When monoclinic Sc2In3YN6 (C2/m) is calculated with LDA (remark: doubtful), the hole effective mass (harmonic mean over directions) is 0.417 m0.
We ran r²SCAN on NaYSeTe (R3m) and found that its hole effective mass (harmonic mean over directions) is 0.428 m0.
When tetragonal MgBePb2P4 (I-4) is calculated with GGA-PBEsol (remark: doubtful: the gap is so narrow that the bands may be inverted), the hole effective mass (harmonic mean over directions) is 0.107 m0.
When YIn2AlN4 (Pmm2) is calculated with HISS, the hole effective mass (harmonic mean over directions) is 1.704 m0, the arithmetic mean of the Voigt and Reuss shear moduli is 59.05 GPa, the Young's modulus (Voigt–Reuss–Hill average) is 156.9 GPa, the maximum zone-centre vibrational frequency of the computational cell is 721.1 cm⁻¹, the isotropic Poisson ratio (VRH) is 0.329 and the longitudinal wave speed c_L in a polycrystal is 6.306 km/s.
When rhombohedral Sn3PbS8 (R-3) is calculated with r²SCAN (remark: doubtful: the gap is so narrow that the bands may be inverted), the hole effective mass (harmonic mean over directions) is 0.195 m0.
We ran r²SCAN on monoclinic CaCdAl8O14 (C2) (remark: doubtful) and found that its hole effective mass (harmonic mean over directions) is 1.622 m0.
When rhombohedral InAl4P4Sb (R3m) is calculated with r²SCAN, the hole effective mass (harmonic mean over directions) is 0.293 m0.
When monoclinic Zn3PCl2I (Pm) is calculated with PBEsol+D3(BJ), the hole effective mass (harmonic mean over directions) is 0.386 m0.
When Sr2BaPbTe4 (P2/m) is calculated with r²SCAN, the hole effective mass (harmonic mean over directions) is 0.604 m0.
When monoclinic Li2GeI4 (C2/m) is calculated with PBEsol+D3 (remark: doubtful), the hole effective mass (harmonic mean over directions) is 0.710 m0.
When orthorhombic RbKAuAs (Amm2) is calculated with WC (remark: doubtful), the hole effective mass (harmonic mean over directions) is 1.390 m0.
When tetragonal Ca2AgAlS4 (I-42m) is calculated with r²SCAN, the hole effective mass (harmonic mean over directions) is 1.846 m0 and the maximum zone-centre vibrational frequency of the computational cell is 415.0 cm⁻¹.
When MgBi2S6 (C2/m) is calculated with GGA-PBEsol, the hole effective mass (harmonic mean over directions) is 1.254 m0.
When rhombohedral RbBa2TlI6 (R3) is calculated with r²SCAN (remark: doubtful), the hole effective mass (harmonic mean over directions) is 3.224 m0.
We ran r²SCAN on rhombohedral Mg4ZnS5 (R-3m) and found that its hole effective mass (harmonic mean over directions) is 0.971 m0.
When rhombohedral TlCuAgInCl6 (R3) is calculated with EV93 (remark: doubtful), the hole effective mass (harmonic mean over directions) is 3.111 m0.
When tetragonal CaSn2S3 (I4/mmm) is calculated with LDA (VWN) (remark: doubtful: the gap is so narrow that the bands may be inverted), the hole effective mass (harmonic mean over directions) is 0.073 m0.
We ran r²SCAN on monoclinic MgCdZn2Te2Se2 (C2) and found that its hole effective mass (harmonic mean over directions) is 0.337 m0, its maximum zone-centre vibrational frequency of the computational cell is 291.6 cm⁻¹ and its E_mix (ref. MgCdZn2Te4 and MgCdZn2Se4, both I-42m) is 11.63 meV per atom.
We ran r²SCAN on triclinic NaGe2H3O5 (P1) (remark: doubtful) and found that its hole effective mass (harmonic mean over directions) is 2.409 m0.
When trigonal Sn2GeS3Se3 (P3m1) is calculated with r2SCAN+D3(BJ), the hole effective mass (harmonic mean over directions) is 0.649 m0.
When rhombohedral MgCd2ZnS4 (R3m) is calculated with r²SCAN, the hole effective mass (harmonic mean over directions) is 0.523 m0.
When monoclinic Ca6SeS4 (C2/m) is calculated with r2SCAN+D4 (remark: doubtful), the hole effective mass (harmonic mean over directions) is 1.862 m0.
When cubic PdTl2Cl6 (Fm-3m) is calculated with r2SCAN+SOC, the hole effective mass (harmonic mean over directions) is 2.182 m0.
We ran TASK on rhombohedral Al4AsSb3 (R3m) and found that its hole effective mass (harmonic mean over directions) is 0.251 m0.